Within r²SCAN, Sr2Sc2O5 in Pmma is found to have a calculated density of 4.41 g/cm^3, a signed distance to the hull of all other phases (positive above) of 89 meV atom⁻¹ and a cohesive energy of 6.28 eV atom⁻¹. Within r2SCAN+rVV10, FrAcPo2 in Fm-3m is found to have a calculated density of 8.90 g/cm^3 and a signed distance to the hull of all other phases (positive above) of 275 meV atom⁻¹. Within r²SCAN, ScSi2O6 in P-1 is found to have a calculated density of 3.19 g/cm^3, a signed distance to the hull of all other phases (positive above) of 131 meV atom⁻¹ and a cohesive energy of 6.36 eV atom⁻¹. Within r2SCAN+rVV10, V2O5 in C2 is found to have a calculated density of 3.76 g/cm^3, a signed distance to the hull of all other phases (positive above) of 36 meV atom⁻¹ and a cohesive energy of 5.88 eV atom⁻¹. In experiments on V2O5 (Pmmn), the cohesive energy is 5.68 eV per atom (atomization enthalpy at 298 K, from measured heats, thermochemical cycle). In experiments on V2O5 (orthorhombic, Pmmn), the density is 3.35 g/cm³ (theoretical density). Within r²SCAN, MoCuSi2 in P4/nmm is found to have a calculated density of 6.70 g/cm^3, a signed distance to the hull of all other phases (positive above) of 131 meV atom⁻¹, a cohesive energy of 4.94 eV atom⁻¹ and an electronic DOS g(E_F) of 0.40 per eV per atom. Within r2SCAN+U, FeRhO3 in P63/mmc is found to have a calculated density of 6.43 g/cm^3 and a signed distance to the hull of all other phases (positive above) of 15 meV atom⁻¹. Within r²SCAN, Y2RuO6 in P21/c is found to have a calculated density of 5.58 g/cm^3, a signed distance to the hull of all other phases (positive above) of 32 meV atom⁻¹ and a cohesive energy of 6.11 eV atom⁻¹. Within r2SCAN+rVV10, CsEu2F7 in Fd-3m is found to have a calculated density of 5.39 g/cm^3, a signed distance to the hull of all other phases (positive above) of 18 meV atom⁻¹ and a cohesive energy of 5.02 eV atom⁻¹. Within r²SCAN, Sr3YFeN4 in P-6c2 is found to have a calculated density of 3.83 g/cm^3, a signed distance to the hull of all other phases (positive above) of 339 meV atom⁻¹, a cohesive energy of 4.43 eV atom⁻¹ and an electronic DOS g(E_F) of 0.10 per eV per atom. Within r²SCAN, Hf3GeO8 in I-42m is found to have a calculated density of 9.43 g/cm^3 and a cohesive energy of 7.11 eV atom⁻¹. Within r2SCAN+rVV10, AlSi5B23 in P1 is found to have a calculated density of 2.44 g/cm^3 and a cohesive energy of 5.98 eV atom⁻¹. VNi3 in Pmmn was studied in r²SCAN, where its calculated density equals 8.68 g/cm^3, its cohesive energy equals 4.88 eV atom⁻¹ and its electronic DOS g(E_F) equals 0.792 per eV per atom. CeY2H6 in Immm was studied in r²SCAN, where its calculated density equals 4.78 g/cm^3, its signed distance to the hull of all other phases (positive above) equals 9 meV atom⁻¹, its cohesive energy equals 3.66 eV atom⁻¹ and its electronic DOS g(E_F) equals 0.26 per eV per atom. BaNi2Fe2N4 in P-1 was studied in r²SCAN, where its calculated density equals 6.04 g/cm^3, its signed distance to the hull of all other phases (positive above) equals 117 meV atom⁻¹, its cohesive energy equals 4.66 eV atom⁻¹ and its electronic DOS g(E_F) equals 0.31 per eV per atom. Within r²SCAN, SrTiC in Cmme is found to have a calculated density of 3.12 g/cm^3, a signed distance to the hull of all other phases (positive above) of 153 meV atom⁻¹, a cohesive energy of 5.20 eV atom⁻¹ and an electronic DOS g(E_F) of 0.39 per eV per atom. Within r2SCAN+rVV10, V2MoSe6 in Cmcm is found to have a calculated density of 6.02 g/cm^3, a signed distance to the hull of all other phases (positive above) of 50 meV atom⁻¹, a cohesive energy of 4.34 eV atom⁻¹ and an electronic DOS g(E_F) of 0.20 per eV per atom. Ti7Co5B6 in P6/mmm was studied in r²SCAN, where its calculated density equals 5.92 g/cm^3, its signed distance to the hull of all other phases (positive above) equals 160 meV atom⁻¹, its cohesive energy equals 5.78 eV atom⁻¹ and its electronic DOS g(E_F) equals 0.54 per eV per atom. BaVC in P4/nmm was studied in r²SCAN, where its calculated density equals 4.16 g/cm^3, its signed distance to the hull of all other phases (positive above) equals 101 meV atom⁻¹, its cohesive energy equals 5.09 eV atom⁻¹ and its electronic DOS g(E_F) equals 0.51 per eV per atom. Within r²SCAN, CuCr4VOS7 in R3m is found to have a calculated density of 3.84 g/cm^3, a signed distance to the hull of all other phases (positive above) of 96 meV atom⁻¹ and a cohesive energy of 4.38 eV atom⁻¹. VTlH in P4/nmm was studied in r²SCAN, where its calculated density equals 9.23 g/cm^3, its signed distance to the hull of all other phases (positive above) equals 60 meV atom⁻¹, its cohesive energy equals 3.16 eV atom⁻¹ and its electronic DOS g(E_F) equals 0.27 per eV per atom. Within r2SCAN+rVV10, Sn3Sb4 in P-43m is found to have a calculated density of 5.84 g/cm^3, a signed distance to the hull of all other phases (positive above) of 49 meV atom⁻¹ and a cohesive energy of 3.05 eV atom⁻¹. Within r²SCAN, K3SrNb2Mo2O12 in Fdd2 is found to have a calculated density of 5.13 g/cm^3, a signed distance to the hull of all other phases (positive above) of 8 meV atom⁻¹, a cohesive energy of 5.75 eV atom⁻¹ and an electronic DOS g(E_F) of 0.07 per eV per atom. Cu2Hf2O5 in C2/m was studied in r²SCAN, where its calculated density equals 7.58 g/cm^3, its signed distance to the hull of all other phases (positive above) equals 124 meV atom⁻¹ and its cohesive energy equals 6.44 eV atom⁻¹. Within r²SCAN, KBa5Hf4OsTcO18 in P2/m is found to have a calculated density of 8.00 g/cm^3, a signed distance to the hull of all other phases (positive above) of -3 meV atom⁻¹ and a cohesive energy of 6.49 eV atom⁻¹.